First-principles data

MnP-type FeP (Pnma) by DFT-r2SCAN → mass per unit volume 6.36 g/cm3, energy relative to competing phases -74 meV atom⁻¹, atomisation energy per atom 4.47 eV atom⁻¹, total density of states (TDOS) at EF 0.10 per eV per atom; vs lab value: density 6.07 g/cm³ (orthorhombic)
cubic CaCu3Co4O12 (Im-3) by DFT-r2SCAN → mass per unit volume 6.21 g/cm3, energy relative to competing phases 12 meV atom⁻¹, atomisation energy per atom 4.60 eV atom⁻¹, total density of states (TDOS) at EF 0.48 per eV per atom
orthorhombic TaMoB2 (Amm2) by DFT-r2SCAN → mass per unit volume 11.53 g/cm3, energy relative to competing phases -5 meV atom⁻¹, atomisation energy per atom 7.20 eV atom⁻¹, total density of states (TDOS) at EF 0.37 per eV per atom
monoclinic CrFe3As4 (Pm) by DFT-r2SCAN → mass per unit volume 7.25 g/cm3, energy relative to competing phases 49 meV atom⁻¹, atomisation energy per atom 3.75 eV atom⁻¹, total density of states (TDOS) at EF 0.52 per eV per atom
Sc4Te5Se (C2/m) by DFT-r2SCAN → mass per unit volume 5.07 g/cm3, energy relative to competing phases 50 meV atom⁻¹, atomisation energy per atom 4.48 eV atom⁻¹
hexagonal Zr3Ti2Si3 (P63/mcm) by DFT-r2SCAN → mass per unit volume 5.37 g/cm3, energy relative to competing phases -3 meV atom⁻¹, atomisation energy per atom 5.94 eV atom⁻¹, total density of states (TDOS) at EF 0.40 per eV per atom
α-magnesium nitride by DFT-r2SCAN → mass per unit volume 2.74 g/cm3, energy relative to competing phases -366 meV atom⁻¹, atomisation energy per atom 3.86 eV atom⁻¹; vs lab value: density 2.71 g/cm³ (cubic, 298 K), cohesive energy 442.96 kcal/mol (enthalpy of atomisation at 298.15 K)
zinc blende magnesium sulfide by DFT-r2SCAN → mass per unit volume 2.06 g/cm3, energy relative to competing phases 31 meV atom⁻¹, atomisation energy per atom 3.98 eV atom⁻¹; vs lab value: MgS (Fm-3m): cohesive energy 3.83 eV per atom (heats of formation); MgS (cubic, Fm-3m): density 2.68 g/cm³ (298 K)
CuAlOSe (P4/nmm) by DFT-r2SCAN → mass per unit volume 5.68 g/cm3, energy relative to competing phases 447 meV atom⁻¹, atomisation energy per atom 4.44 eV atom⁻¹, total density of states (TDOS) at EF 0.22 per eV per atom
SrMn4O8 (P21/c) by DFT-r2SCAN → mass per unit volume 4.80 g/cm3, energy relative to competing phases 4 meV atom⁻¹, atomisation energy per atom 5.17 eV atom⁻¹
tetragonal Sc2InAl (P4/mmm) by DFT-r2SCAN → mass per unit volume 4.62 g/cm3, energy relative to competing phases 9 meV atom⁻¹, atomisation energy per atom 4.02 eV atom⁻¹, total density of states (TDOS) at EF 0.54 per eV per atom
rhombohedral CaNi12B6 (R-3m) by DFT-r2SCAN → mass per unit volume 7.12 g/cm3, energy relative to competing phases -57 meV atom⁻¹, atomisation energy per atom 5.36 eV atom⁻¹, total density of states (TDOS) at EF 0.45 per eV per atom
monoclinic Cs2In2As2O (C2/m) by r2SCAN+rVV10 → mass per unit volume 5.36 g/cm3, energy relative to competing phases -23 meV atom⁻¹, atomisation energy per atom 3.21 eV atom⁻¹
orthorhombic HfCoSi3 (Cmmm) by DFT-r2SCAN → mass per unit volume 7.32 g/cm3, energy relative to competing phases 35 meV atom⁻¹, atomisation energy per atom 5.57 eV atom⁻¹, total density of states (TDOS) at EF 0.26 per eV per atom
monoclinic InTeSe (P21/c) by r2SCAN+rVV10 → mass per unit volume 5.80 g/cm3, energy relative to competing phases 105 meV atom⁻¹, atomisation energy per atom 3.01 eV atom⁻¹
monoclinic Co3In2O8 (C2/m) by DFT-r2SCAN → mass per unit volume 6.58 g/cm3, energy relative to competing phases 7 meV atom⁻¹, atomisation energy per atom 4.68 eV atom⁻¹, total density of states (TDOS) at EF 0.25 per eV per atom
monoclinic RhPt5 (C2/m) by DFT-r2SCAN → mass per unit volume 19.75 g/cm3, energy relative to competing phases 3 meV atom⁻¹, atomisation energy per atom 5.65 eV atom⁻¹, total density of states (TDOS) at EF 1.26 per eV per atom
PrPtBi (F-43m) by DFT-r2SCAN → mass per unit volume 11.15 g/cm3, energy relative to competing phases -111 meV atom⁻¹, total density of states (TDOS) at EF 0.01 per eV per atom
AlB2-type yttrium diboride by DFT-r2SCAN → mass per unit volume 5.04 g/cm3, energy relative to competing phases -5 meV atom⁻¹, atomisation energy per atom 6.13 eV atom⁻¹, total density of states (TDOS) at EF 0.28 per eV per atom; vs lab value: density 5.07 g/cm³ (AlB2 type, calculated from lattice constants, X-ray density)
orthorhombic Ca3Bi2O (Cmcm) by r2SCAN+rVV10 → mass per unit volume 5.83 g/cm3, energy relative to competing phases 38 meV atom⁻¹, atomisation energy per atom 4.12 eV atom⁻¹, total density of states (TDOS) at EF 0.13 per eV per atom
rhombohedral Sc5Ti3N8 (R-3m) by DFT-r2SCAN → mass per unit volume 4.73 g/cm3, energy relative to competing phases 4 meV atom⁻¹, atomisation energy per atom 6.62 eV atom⁻¹, total density of states (TDOS) at EF 0.27 per eV per atom
cubic Mn2CoAl (F-43m) by DFT-r2SCAN → mass per unit volume 6.54 g/cm3, energy relative to competing phases 29 meV atom⁻¹, atomisation energy per atom 3.98 eV atom⁻¹, total density of states (TDOS) at EF 0.22 per eV per atom
rhombohedral AuScS2 (R-3m) by DFT-r2SCAN → mass per unit volume 5.59 g/cm3, energy relative to competing phases 24 meV atom⁻¹, atomisation energy per atom 4.73 eV atom⁻¹
gamma-tellurium dioxide by DFT-r2SCAN → mass per unit volume 5.58 g/cm3, energy relative to competing phases -64 meV atom⁻¹, atomisation energy per atom 3.71 eV atom⁻¹; vs lab value: TeO2 (P41212): cohesive energy 241.8 kcal/mol, or 3.495 eV per atom; TeO2 (paratellurite, P41212): density 5.9 g/cm³ (single crystal, 293 K)